* a-InGaZnO4 (low density, 5.24 g/cc), In atom (bonded to 5 O at 2.04 to 2.31 Å), defect-free, melt-quenched sample 4: HSE06 on r²SCAN geometries (remark: such values missed their lab check, which had only other elements; a learned potential made the glass) ¹¹⁵In nuclear quadrupole coupling constant (C_Q) -398 MHz